Simulation summary

[r2SCAN] orthorhombic Fe2Pd3Pt3 (No. 42) (remark: doubtful: it includes the strain energy of another functional's geometry): formation energy referenced to the Pmmm phases of FePd3 and FePt3 = -41.62 meV atom⁻¹